Calculated properties

Within PET-OMat-S (machine-learned potential), Zn3InAlSe5S (R3) is found to have a bulk elastic modulus of 39 GPa.
monoclinic NbW<sub>4</sub>Mo (C2/m, no. 12) (at 2 GPa) was studied in PBEsol (remark: without LO-TO splitting), where its top zone-centre optical mode equals 274 cm⁻¹.
InMnGaF6 (P312) was studied in HSE06, where its net spin moment equals 0.56 Bohr magnetons per atom.
Within r2SCAN, fluorite-type LaH2 (Fm-3m) is found to have an EPC constant λ of 0.260 and an electron mean free path at 300 K of 8.125 nm.